First-principles data

| formula | space group | system | method | n-type Seebeck coefficient S (n = 10²⁰ cm⁻³, T = 300 K, scattering rate ∝ DOS) [μV/K] | Seebeck coefficient at 300 K and a hole concentration of 10²⁰ cm⁻³ (scattering rate proportional to the DOS) [μV/K] |
|---|---|---|---|---|---|
| Ba4HfTi3O12 | R3m | temperature: 300, doping: 20 | scattering in proportion to the density of states in r²SCAN with spin-orbit coupling | -162 | 290 |
| intermetallic BaCaSn | Pnma, orthorhombic | temperature: 300, doping: 20 | scattering in proportion to the density of states in r²SCAN with spin-orbit coupling | -16 | 146 |